Computed values

Compound, Symmetry, Method, Inverse range of the screening [Å⁻¹]
ilmenite ZnSnO3, -, a fit to the RPA's screening (on r²SCAN's bands), 1.45
CdZnGe2P4, "I-4, no. 82", a fit to the RPA's screening (on r²SCAN's bands), 1.24
chalcopyrite BeGeP2, -, a fit to the RPA's screening (on r²SCAN's bands), 1.27
K3GeTe3, "C2/c, no. 15", a fit to the RPA's screening (on r²SCAN's bands), 1.09